Computed values

We ran r2SCAN meta-GGA on the bound N–vacancy pair, with the vacancy on the C site, in Ti2AlC (P63/mmc) (nearest neighbors of N: 6 Ti) and found that its Bader charge of N is -1.85 e and its Bader volume of N is 11.4 Å³.
When AlHF2* dissociation to AlF2* + H* at the (111) surface of platinum is calculated with r2SCAN+rVV10//rev-vdW-DF2 (remark: the same calculation in rev-vdW-DF2 missed its lab check; the saddle is mainly another motion than the bond's breaking), the activation barrier from the adsorbed reactant is 0.01 eV and the energy of the transition state relative to the gas-phase reactant is -1.25 eV.
We ran TASK on r2SCAN geometries on ZnSe:Li (F-43m, N_Li = 3.4×10²⁰ cm⁻³, 1.56% of Zn sites) (neutral dopants on a regular lattice, r2SCAN cell of the dopant-free crystal, SOC off) (remark: the same calculation in HSE06 missed its lab check) and found that its rise of the absorption edge (undoped host with as many holes in rigid bands) is 0.172 eV, its optical effective mass (undoped host with as many holes in rigid bands) is 0.680 m_e and its unscreened plasma energy (undoped host with as many holes in rigid bands) is 0.834 eV.
We ran HSE06 on r2SCAN+rVV10 geometries on wurtzite Al0.67Sc0.33N with Hf on 4.17% of the cation sites and C on 4.17% of the anion sites (stress-free, one quasi-random Al30Sc16Hf2C2N46 cell) (remark: this method missed its lab check) and found that its computed band gap (counting any defect levels) is 3.3 eV.
When the reaction Ta(CH3O)2(NH2)* + H* → Ta(CH3O)(NH2)* + CH3OH* on N-terminated ε-TaN(10-11) is calculated with harmonic transition-state theory on r2SCAN+rVV10//rev-vdW-DF2 (remark: the same calculation in rev-vdW-DF2 missed its lab check on barriers; probably too high; only an estimate, as no saddle converged), the log10 of the forward rate constant in s⁻¹ (200 °C, per site at unit coverages) is -2.7, the log10 of the forward rate constant in s⁻¹ (300 °C, per site at unit coverages) is 0.5, the log10 of the forward rate constant in s⁻¹ (400 °C, per site at unit coverages) is 2.7 and the log10 of the backward rate constant in s⁻¹ (300 °C, per site at unit coverages) is 13.1.
We ran RPBE-D3//r2SCAN+rVV10 on MoF6 adsorbed on GaN(0001), with OH on three in four of the top Ga atoms and H2O on the rest (coverage 0.95 per nm², reacted: MoOF6 (with O from the surface, on Ga)) (remark: not checked against measurements; the slab has an unscreened polarization field; the surface is metastable, as it has a lower form; other products may be lower) and found that its reactive adsorption energy from the gas (negative if exothermic) is -1.23 eV.
When an In atom (with a share of the trapped electrons; neighbours O at 2.12, 2.19 and 2.28 Å; H at 2.18 Å; nearest metal In at 2.87 Å; 2.06 Å from the defect) at an O vacancy holding one H (charge -1; as H on metal; the missing O was bonded to 1 In and 2 Ga; nearest metals Ga at 1.8 Å, In at 2.1 Å, Ga at 2.4 Å, In at 3.0 Å and Ga at 3.6 Å) in amorphous In-Ga oxide (In:Ga = 1:2) is calculated with r2SCAN ΔSCF (remark: not checked against measurements; a learned potential made the glass; it may ionize in a larger cell; metals trap two of the electrons, and in HSE06 such forms are almost never as stable as charge +1; without the cell's charged background, about 0.2 eV higher per unit of positive charge), the core-level In 3d binding-energy shift (relative to its element's mean in the defect-free film) is -0.69 eV.
When an In atom (bonded to 5 O; to 6 O without the defect; 2.67 Å from the defect) at interstitial H (charge -1; as a hydroxyl; nearest metals Ga at 2.3 Å, Zn at 2.4 Å, In at 2.7 Å, Zn at 2.8 Å and In at 2.9 Å) in amorphous mixed oxide of indium, gallium and zinc in the atomic proportions 5:1:3 is calculated with r2SCAN meta-GGA (remark: not checked against measurements; a learned potential made the glass; it may ionize in a larger cell; metals trap two of the electrons, and in HSE06 such forms are almost never as stable as charge +1; includes a lasting rearrangement of the glass; without the cell's charged background, about 0.2 eV higher per unit of positive charge; with the core hole its sign may differ), the initial-state In 1s binding-energy shift (relative to its element's mean in the defect-free film) is 0.14 eV and the initial-state In 1s binding-energy shift (relative to the same atom without the defect) is 0.59 eV.
When the band of the C-C stretch of CH3 bonded to C (mixed with the rock of CH3 bonded to C; the higher in wavenumber of 2 such; one mode per cell) at the reacting site after the step O-H* + Ru(EtCp)(dmpd) → O-Ru(EtCp)* + Hdmpd (dmpd = 2,4-dimethylpentadienyl) on hydroxylated monoclinic HfO2(-111), with 2.3 terminal OH and 2.3 bridging OH per nm² (1.3 nm² cell) is calculated with DFT (PBEsol) (remark: the product may have lower forms), the mean length of the stretching bonds is 1.519 Å.
We ran HSE06-D3(BJ) on r2SCAN+rVV10 geometries on a SnSSe (Se-Sn-S from the bottom) on HfSe2 bilayer in AbC CbA stacking (stacking notation starts at the bottom, capitals mark anions, common in-plane lattice imposed on the layers) (remark: not checked against measurements; sensitive to the layer spacing, which this method didn't relax) and found that its energy relative to AbC AcB stacking is 125.10 meV per unit cell.
When PdSi (Pnma) (MnP prototype, b < a < c setting, pure shear stress on (101) along [010], other strains free to relax) is calculated with r2SCAN meta-GGA (remark: not checked against measurements), the engineering shear strain at the peak stress is 14 %.
We ran r2SCAN meta-GGA on an O atom (bonded to 2 In and 1 Ga; 3.15 Å from the defect) at interstitial H (charge -1; as a hydroxyl; nearest metals Zn at 2.4 Å, In at 2.7 Å, In at 2.8 Å, In at 2.8 Å and Ga at 3.4 Å) in amorphous mixed oxide of indium, gallium and zinc in the atomic proportions 4:2:3 (remark: such values missed their lab check; a learned potential made the glass; it may ionize in a larger cell; metals trap two of the electrons, and in HSE06 such forms are almost never as stable as charge +1; includes a lasting rearrangement of the glass) and found that its quadrupole coupling C_Q of ¹⁷O is 4.53 MHz and its field-gradient asymmetry η is 0.22.
When an O atom (bonded to H and C, and to Ga of the surface; donating an H bond to O) of intact adsorbed MeOH on clean (010) surface of β-Ga2O3 (at a coverage of 0.73/nm²) is calculated with r2SCAN ΔSCF on r2SCAN+rVV10 geometries (remark: not checked against measurements; the surface is metastable, as it has a lower form), the core-level O 1s binding-energy shift (relative to O bonded to H and C in gaseous MeOH) is -0.10 eV, the initial-state part of the O 1s shift (relative to O bonded to H and C in gaseous MeOH) is 2.17 eV and the final-state (screening) part of the O 1s shift (relative to O bonded to H and C in gaseous MeOH) is -2.27 eV.
We ran RPBE//rev-vdW-DF2 on the reaction MoO2Br2* → MoO2Br* + Br* on Si-terminated tetragonal MoSi2(112) precovered with 19.4 Mo per nm² (1.24 nm² cell) (remark: the surface itself rearranges; an adsorbed state may be short-lived; it may split as it lands; the layer rearranges into a lower form than its reference; only an estimate, as no saddle converged) and found that its activation barrier from the adsorbed reactant is 0.06 eV.
When the reaction SiHCl2* → SiHCl* + Cl* (decomposition of an adsorbed fragment; the group's Cl moves to a surface Si atom that is three or more bonds from its site, and its Si atom bonds to a surface Si atom that is two bonds from its site) at the two atoms of one dimer (Si-SiHCl2 and Si-H) on otherwise bare Si(001)-(2×1) (surface cell area 2.36 nm²) is calculated with r2SCAN+rVV10 (remark: not checked against measurements; the reference surface relaxed to a lower form), the reaction energy (to the product, at the best site found) is -0.81 eV.
We ran binary-encounter-Bethe (BEB) theory on G0W0 levels//ωB97X-D3(BJ) on gaseous BH2(OMe) (name: methoxyborane) (remark: not checked against measurements) and found that its total electron-impact ionization cross section at 12 eV is 0.0230 Å², its total electron-impact ionization cross section at 15 eV is 0.543 Å², its total electron-impact ionization cross section at 20 eV is 2.00 Å², its total electron-impact ionization cross section at 30 eV is 4.41 Å², its total electron-impact ionization cross section at 50 eV is 6.52 Å² and its total electron-impact ionization cross section at 70 eV is 7.06 Å².
When gaseous V(OH)(OEt)3⁺ (cation of: triethoxo(hydroxo)vanadium) is calculated with ωB97M-V//ωB97X-D3(BJ), the ground-state spin multiplicity is 1.
We ran HSE06 ΔSCF on r2SCAN+rVV10 geometries on a surface P atom (bonded to 3 In, and to Mo of the adsorbate; 0.3 Å below the adsorbate-free surface's top heavy atom) beside intact adsorbed MoF6 on clean (110)-oriented InP surface (at a coverage of 0.68/nm²) (remark: its lab check passed, but had no case like this) and found that its core-level P 2p3/2 binding energy (from the vacuum level of the adsorbate-free surface, calibrated to one measured line) is 133.80 eV and its core-level P 2p3/2 binding-energy shift (relative to the substrate's own line) is 0.46 eV.
We ran HSE06 hybrid DFT on Se at the O position in sapphire (Al2O3) (charge +1, spin 1/2, about C2 symmetry, nucleus: Al with 5 O at 1.76 to 2.12 Å and 1 Se at 2.33 Å, 2.33 Å from the atom with the most spin, mean of 2 alike) (remark: this charge is never the stable one) and found that its quadrupole coupling eQVzz/h of ²⁷Al is -9.18 MHz, its field-gradient asymmetry η is 0.67, its net spin on the atom (in its Voronoi cell) is 0.023 electrons, its net s spin on the atom (in its PAW sphere) is 0.001 electrons, its net p spin on the atom (in its PAW sphere) is 0.005 electrons and its net d spin on the atom (in its PAW sphere) is 0.004 electrons.
We ran r2SCAN+rVV10 on Zn and Si co-doped wurtzite GaN (8.33% and 8.33% of cation sites, respectively) ((0001) film, +2% biaxial strain, Ga40Zn4Si4N48 SQS cell, homogeneous polarization switching via the h-BN-like structure) and found that its volume per cation site (at the transition state) is 21.69 Å³, its c/a ratio (at the transition state) is 1.493 and its computed band gap (at the transition state) is 2.0 eV.
We ran ωB97X-D3(BJ) on the initial complex formed between Al(CH3)2F and HF in the gas phase before protolytic cleavage to Al(CH3)F2 and CH4 (S = 0) and found that its H-C distance (bond that the reaction forms) is 3.43 Å and its H-C Mayer bond order (bond that the reaction forms) is 0.00.
When interstitial B in ZnO (charge state +3, free-carrier scattering neglected, defect concentration 1 × 10²⁰ cm⁻³, directionally averaged) is calculated with HSE06 (partly with r2SCAN force constants) + T-matrix and Boltzmann transport (remark: the same calculation in r2SCAN missed its lab check on dopants that give free carriers; the defect's scattering is probably a little low; rough, as an atom is too loosely held to be harmonic), the lattice thermal conductivity at 300 K (with only the defect's force-constant change, as if it had no mass) is 18.1 W/(m K).
When the surface step SiIOC(CH3)(CHC(CH3)(O))* → acac* + SiI* on the Sc/Si-terminated ScSi(010) surface (axes c < a < b) (acac: acetylacetonate) is calculated with harmonic transition-state theory on r2SCAN+rVV10//rev-vdW-DF2 (remark: the same calculation in rev-vdW-DF2 missed its lab check on barriers; close to its periodic image, so may depend on the cell's size; the path may rise further; the barrier may be far too high, as the path may not begin at the reactant's lowest pose; only an estimate, as no saddle converged; further bonds break past the saddle), the log10 of the forward rate constant in s⁻¹ (200 °C) is 3.5, the log10 of the forward rate constant in s⁻¹ (300 °C) is 5.1, the log10 of the forward rate constant in s⁻¹ (400 °C) is 6.2 and the log10 of the backward rate constant in s⁻¹ (300 °C, per site at unit coverages) is -2.7.
When an O atom (bonded to 2 In and 2 Zn; 2.86 Å from the defect) at an O vacancy holding two H (charge +2; as one H on metal and a hydroxyl; the missing O was bonded to 2 In and 2 Zn; nearest metals Zn at 1.9 Å, In at 2.4 Å, Zn at 2.7 Å, In at 2.7 Å and Zn at 3.1 Å) in a-In-Zn-O (cation ratio In:Zn = 1:2) is calculated with HSE06 on r2SCAN geometries (remark: such values missed their lab check; a learned potential made the glass), the quadrupole coupling C_Q of ¹⁷O is 3.56 MHz.